When Nb substituting for Sn in tetragonal rutile SnO2 (net charge +1 e) is calculated with DFT (PBEsol), the d(Nb–O) for the 4 closest O atoms is 1.99 Å, the harmonic niobium–oxygen stretch constant for the 4 closest oxygen atoms is 6.3 eV/Å², the Nb–O distance (5th to 6th nearest O atoms) is 2.01 Å and the k_stretch(Nb–O) for the 5th–6th nearest O is 4.7 eV/Å².

When Nb substituting for Mg in cubic Mg1 O1 in Fm-3m (neutral charge state, spin magnetic moment 3 μB) is calculated with DFT (PBEsol), the d(Nb–O) for the 6 closest O atoms is 2.20 Å and the harmonic niobium–oxygen stretch constant for the 6 closest oxygen atoms is 7.2 eV/Å².

When Nb substituting for Al in alpha-Al2O3 in R-3c (-1 charge state with 3 unpaired e⁻) is calculated with r2SCAN meta-GGA, the d(Nb–O) for the 3 closest O atoms is 2.11 Å, the harmonic niobium–oxygen stretch constant for the 3 closest oxygen atoms is 12.4 eV/Å², the Nb–O distance (4th to 6th nearest O atoms) is 2.17 Å and the k_stretch(Nb–O) for the 4th–6th nearest O is 8.9 eV/Å².

We ran DFT (PBEsol) on Nb substituting for Zn in wurtzite ZnO in P63mc (net charge +3 e) and found that its d(Nb–O) for the 4 closest O atoms is 1.87 Å and its harmonic niobium–oxygen stretch constant for the 4 closest oxygen atoms is 21.6 eV/Å².